Calculated properties

Within r²SCAN, MgCd3S3Te in Pmn21 is found to have an electron band mass of 0.18 m0.

Within LDA, CsKNb$_{2}$O$_{6}$ (cesium potassium niobium oxide) in R3m is found to have an electron band mass of 1.43 m0.

NaAgCdSnS4 in I-4 was studied in HSE06, where its electron band mass equals 0.23 m0.

B$_{4}$PAsSb$_{2}$ in Amm2 was studied in mBJ, where its electron band mass equals 0.36 m0.

Mg4CdSe5 in R3m was studied in GGA-PBEsol, where its electron band mass equals 0.16 m0.

Within GGA-PBEsol, Pb$_{3}$ZnSeTe$_{3}$ in Cm is found to have an electron band mass of 0.17 m0.

NaLiZrSe3 in C2/m was studied in GGA-PBEsol, where its electron band mass equals 0.56 m0.

Within GGA-PBEsol, Ca3SnS4 in P4/mmm (remark: doubtful: the gap is so narrow that the bands may be inverted) is found to have an electron band mass of 0.09 m0.